Calculated properties

compound & space group & system & functional & remark & result \\
\hline
In$_{4}$GaP$_{5}$ & #82 & - & DFT-HSE06 & - & lattice parameter a 9.185 Å; length of lattice vector c 5.815 Å \\
CoNi2Te2 & Ibam & (010) surface, 15.5 Å film & MACE-MPA-0 (machine-learned potential) & - & surface energy 0.16 J/m² \\
CsPbBiCl$_{6}$ & #149 & neutral Cl self-interstitial, 27-atom cell, from the pure elements & DFT-HSE06 & doubtful: it includes the strain energy of another functional's geometry & ΔE$_{f}$ 0.69 eV \\
KSeO4 & P-1 & - & DFT-r2SCAN & - & atomic volume 17.0 Å³ per atom \\
CdZnO2 & R3m & N substituting for O (next to 3 Cd and 1 Zn), 1 in 16 & optB86b-vdW & - & total spin moment m$_{s}$ of the cell 1.029 Bohr magnetons; highest spin moment of any atom 0.437 Bohr magnetons \\
LuVO4 & Cmcm & Ti substituting for V, 1 in 6 & DFT-PBEsol & - & substitutional energy 1.32 eV \\
Hf$_{4}$PdGa & #124 & Cd incorporated on the Pd sublattice, 1 in 4 & DFT-PBEsol & - & near-Fermi-level density of states (DOS, window half-width ≈ 0.4 eV) 1.058 states/eV per atom \\
SrAu$_{2}$In & #194 & (10-10)-oriented surface, 8.3 Å film & DFT-r2SCAN & - & avg. NN distance r$_{NN}$ 2.921 Å; slab thickness between the outermost nuclei 6.399 Å; shortest interatomic distance 2.769 Å \\
BaAu2InBi & I-4m2 & (100) surface, 4.7 Å film & r2SCAN+D3(BJ)-ATM+SOC & doubtful & near-Fermi-level density of states (DOS, window half-width ≈ 0.2 eV) 0.663 states/eV per atom \\
YSc$_{2}$Ga$_{3}$N$_{6}$ & #12 & neutral N vacancy (site 1 of 2), 36-atom cell, from the pure elements & DFT-PBEsol & - & ΔE$_{f}$ 3.20 eV \\
BaThP$_{2}$O$_{8}$ & #15 & neutral Th antisite on the Ba site, 48-atom cell, from the pure elements & MACE-MPA-0 (machine-learned potential) & - & ΔE$_{f}$ 1.86 eV \\
Ba$_{2}$GaBi$_{5}$ & #107 & Sn incorporated on the Bi sublattice (12-fold site), 1 in 20 & DFT-PBEsol & doubtful & near-Fermi-level density of states (DOS, window half-width ≈ 0.4 eV) 0.476 states/eV per atom \\
ZnInF$_{5}$ & #15 & O incorporated on the F sublattice (site 1 of 3), 1 in 20 & r2SCAN+D3(BJ)-ATM & - & total spin moment m$_{s}$ of the cell 1 Bohr magnetons; highest spin moment of any atom 0.844 Bohr magnetons \\
Hf$_{4}$SeS & #187 & N incorporated on the S sublattice, 1 in 4 & DFT-r2SCAN & doubtful & substitutional energy 1.06 eV \\
BaNi2Ga2 & Cmcm & - & DFT-r2SCAN & - & lattice parameter a 6.757 Å; cell parameter along the b axis 5.680 Å; length of lattice vector c 11.04 Å \\
Zr$_{2}$TaRh & #123 & - & DFT-PBEsol & - & atomic volume 18.4 Å³ per atom \\
La3Te2S & P-3m1 & (11-20) surface, 8.6 Å film & TASK & - & electron work function 1.93 eV \\
Ba$_{2}$NH & #164 & - & DFT-HSE06 & - & lattice parameter a 3.914 Å; length of lattice vector c 6.953 Å; ρ$_{calc}$ 5.215 g/cm3; avg. NN distance r$_{NN}$ 2.788 Å; mean Ba–neighbor distance (6 nearest neighbors) 2.856 Å \\
BaCu$_{2}$O$_{2}$ & #141 & Pb incorporated on the Cu sublattice, 1 in 12 & DFT-r2SCAN & - & length of lattice vector c 10.01 Å; average of the 2 shortest interatomic distances from the doping site 2.439 Å; lattice volume change on a per-atom basis 4.368 % \\
Nb2WMo2S10 & - & sheet & DFT-HSE06 & - & electron work function 6.10 eV \\
La$_{4}$Ga$_{2}$Al & #166 & - & SOGGA & - & calculated E$_{g}$ 0.00 eV \\
MgCd2S3 & Cm & neutral Mg vacancy (site 2 of 2), 36-atom cell & DFT-r2SCAN & - & total spin moment m$_{s}$ of the cell 1.988 Bohr magnetons; highest spin moment of any atom 0.279 Bohr magnetons \\
MnFe6PtNi8 & I4mm & - & BEEF-vdW & - & near-Fermi-level density of states (DOS, window half-width ≈ 0.4 eV) 0.907 states/eV per atom; spin polarisation of the electronic states near the Fermi level -29.76 %; highest spin moment of any atom 2.911 Bohr magnetons \\
TiTa$_{2}$Mo$_{3}$ & #123 & neutral Ta vacancy, 24-atom cell & mBEEF & - & near-Fermi-level density of states (DOS, window half-width ≈ 0.4 eV) 1.116 states/eV per atom \\
Mg$_{15}$Y & #187 & - & SG4 & - & near-Fermi-level density of states (DOS, window half-width ≈ 0.4 eV) 0.479 states/eV per atom \\
SrCa3Au4 & P4/mmm & neutral H interstitial, 32-atom cell & MS-B86bl & - & near-Fermi-level density of states (DOS, window half-width ≈ 0.4 eV) 0.561 states/eV per atom \\
La2Rh2Pd & P4/mbm & - & rev-vdW-DF2 & doubtful: it includes the strain energy of another functional's geometry & ΔE$_{f}$ -0.62 eV/atom \\
Mo3ScCo8 & P-1 & middle pair & DFT-PBEsol & - & near-Fermi-level density of states (DOS, window half-width ≈ 0.4 eV) 1.044 states/eV per atom \\
Ta$_{5}$Mn$_{4}$Fe & #123 & - & DFT-PBEsol & without LO-TO splitting & ω$_{max}$(Γ) 294 1/cm \\
Sc$_{4}$Pd$_{2}$NiZn & #166 & Ag incorporated on the Zn sublattice, 1 in 4 & DFT-PBEsol & - & substitutional energy 0.15 eV \\
Cd2Hg2STe3 & R3m & (11-20) surface, 4.5 Å film & DFT-PBEsol & - & E$_{vac}$ − E$_{VBM}$ 5.30 eV \\
NaLiMnBr2Cl2 & Pm & - & SCAN & - & total magnetic moment per atom 0.71 μ_B/atom \\